| Compound | Symmetry | Functional | Result |
|---|---|---|---|
| Mg$_{5}$PdAg$_{4}$ | P4/mmm | r2SCAN | 4d-projected local density of states at the Fermi level per eV per palladium atom 0.17; 4d-projected local density of states at the Fermi level per eV per silver atom 0.028 |
| MnAuF$_{6}$ | C2/c | HSE06 | theoretical band gap E$_{g}$ 2.11 eV |
| GdCmV$_{2}$O$_{8}$ | I$\bar{4}$m2 | r2SCAN | m$_{h}$* (ab plane) 27 mₑ; hole mass parallel to the c-axis 5.6 mₑ |
| Pb3(XeF2)11(PF6)6 | C2/m | r2SCAN+rVV10 | atomic volume 16.2 Å^3/atom |
| C6H3ClN2O4 | P212121 | r2SCAN+rVV10 | hole eff. mass (a direction) 1.6 mₑ; hole mass parallel to the c-axis 2.3 mₑ; hole effective mass along b 7.4 mₑ |
| MgCrFe$_{2}$B$_{4}$ | Pmmm | r2SCAN | atomic volume 9.1 Å^3/atom |
| La$_{3}$Co$_{2}$ | R$\bar{3}$c | r2SCAN | plasma frequency 2.51 eV; root-mean-square Fermi velocity 3.29 ×10⁵ m/s; λ × ρ$_{0}$ 28.2 ×10⁻¹⁶ Ω m²; lowest free-carrier plasma energy 2.43 eV; max. plasma freq. 2.66 eV; product of resistivity and electron mean free path along the most favourable axis 24.8 ×10⁻¹⁶ Ω m² |
| EuRhIrSi$_{2}$ | I$\bar{4}$m2 | r2SCAN | DOS(E$_{F}$) (with SOC) 0.63 per eV per atom |